Calculated properties

We ran HISS+SOC on a (11-20) film of CdInSbSe (roughly 9 angstroms thick, using the ordered phase's crystallographic axes, outermost antimony atoms replaced by phosphorus) and found that its electron affinity is 4.0 eV.
We ran DFT (LDA) on gallium-site zinc (ZnGa) in indium gallium aluminum antimonide In2Ga2AlSb5 (I-4m2, tetragonal) (site fraction 1/6) (remark: doubtful: it includes the strain energy of another functional's geometry) and found that its substitution energy E_sub is 0.5 eV.